Computed values

At the r2SCAN level, Bi solute at the Σ13 (510)/[001] symmetrical tilt grain boundary of bcc Mo (ground-state solute position, one solute per 0.76 nm² of boundary) shows a closest Bi-Mo separation at the solute atom of 3.00 Å, a Bader charge on the Bi solute atom of -0.29 e and a site volume of the Bi solute from Voronoi tessellation of 20.7 Å^3.